PET-OMAD-S (machine-learned potential) run on ordered GaP0.5Sb0.5 (space group P-4m2) (remark: without LO-TO splitting) finished: highest zone-center phonon = 320 cm-1